Simulation summary

[r²SCAN] AlBNP in P3m1: cell volume per atom = 11.5 Å³ per atom
[PBEsol] Pb2HfNbO6 in P4/mmm, +1.5% biaxial strain in the (001) plane: density of states within about 0.2 eV of the Fermi energy = 0.373 states/eV per atom, avg. in-plane stress (+ = tension) = 5.087 GPa
[LDA] ordered InP0.75Sb0.25 in Amm2 (remark: without LO-TO splitting): highest Γ-point phonon frequency = 317 cm^-1
[PBE] CuIrNiAl in R3m: formation enthalpy = -0.21 eV per atom
[PW91] TiCrO4 in Pmn2_1: magnetization M = 0.33 Bohr magnetons per atom
[PET-OMAD-S (machine-learned potential)] Sn2Ge5S7 in C2/m: lowest zone-centre optic mode frequency (negative when imaginary) = -60.56 cm^-1
[PBE] RbYHf2O6 in P4/mmm: effective mass of electrons = 0.53 m0
[PBE] zirconium silicate in I-4m2: formation enthalpy = -2.86 eV per atom; vs measured: ZrSiO4 (phase not stated): formation enthalpy = -484 kcal/mol (298 K)
[MACE-MPA-0 (machine-learned potential)] InBiO2 in P4mm (remark: without LO-TO splitting): highest Γ-point phonon frequency = 374 cm^-1
[r²SCAN] ordered Ge0.5Si0.5O2 in P2_1: cell volume per atom = 15.4 Å³ per atom
[PBE] NiTa5Sb9 in P4/n: cell length a = 8.713 Å, c lattice constant = 8.398 Å
[LDA] GaAlNAs in P3m1: formation enthalpy = -0.50 eV per atom